| Crystal | System | Theory | Remark | Si 2p3/2 BE shift relative to gas-phase TMSDMA (Si bonded to N and 3 C) [eV] |
|---|---|---|---|---|
| pristine monoclinic HfO2(001) | Si atom (bonded to N and 3 C) of intact adsorbed SiMe3(NMe2), coverage 0.95 per nm² | PBEsol ΔSCF on r2SCAN+rVV10 geometries | not checked against measurements; the surface is metastable, as it has a lower form; a bond of the surface opens | 0.60 |